Computed values

interstitial O2 in an amorphous In–Ga–Zn oxide with atomic ratio In:Ga:Zn = 4:1:1; DD-PBE0 (remark: a learned potential made the glass; not checked against measurements; it may sooner change its charge at most sites; a lower hop is often missed; one hop doesn't show how mobile it is; the sites that gave a value needn't be typical); standard deviation across sites adjoining voids of the lowest barrier height ΔE‡ for one-step relocation of O2 (net charge 0) 0.88 eV
interstitial molecular O2 in amorphous gallium zinc oxide (Ga:Zn = 5:1); HSE06 (remark: a learned potential made the glass; not checked against measurements; it may sooner change its charge at most sites; a lower hop is often missed; one hop doesn't show how mobile it is); standard deviation across sites adjoining voids of the lowest barrier height ΔE‡ for one-step relocation of O2 (net charge 0) 0.97 eV
interstitial N2 in an amorphous In–Ga–Zn oxide with atomic ratio In:Ga:Zn = 2:1:3; DD-PBE0 (remark: a learned potential made the glass; not checked against measurements; a lower hop is often missed; one hop doesn't show how mobile it is); standard deviation across sites adjoining voids of the lowest barrier height ΔE‡ for one-step relocation of N2 (net charge 0) 0.58 eV
an interstitial N2 molecule in amorphous In-Ga oxide (In:Ga = 3:1); r²SCAN (remark: a learned potential made the glass; not checked against measurements; a lower hop is often missed; one hop doesn't show how mobile it is); standard deviation across sites adjoining voids of the lowest barrier height ΔE‡ for one-step relocation of N2 (net charge 0) 1.03 eV